Simulation summary

When the Pd$_{5}$In$_{3}$/diamond(111) metal-semiconductor junction is calculated with r2SCAN, the interface energy is 4.51 J/m².

When Er5Si3 on Si(111), with segregated Ge is calculated with r2SCAN, the interface energy is 0.37 J/m².